Calculated properties

[LDA] SnS-type monolayer Si₂SSe with Si and S in the upper half and Si and Se in the lower half, coherent switching, fixed cell (remark: not checked against measurements; the gap closes away from the polar form, so it's sensitive to the k-mesh): energy barrier ΔE for ferroelectric switching = 173.27 meV per 4-atom cell
[r²SCAN+rVV10] monolayer SnSiSeTe in the SnS structure (Si, Te above, Sn, Se below), coherent switching, fixed cell (remark: not checked against measurements; the gap closes away from the polar form, so it's sensitive to the k-mesh): energy barrier ΔE for ferroelectric switching = 128.49 meV per 4-atom cell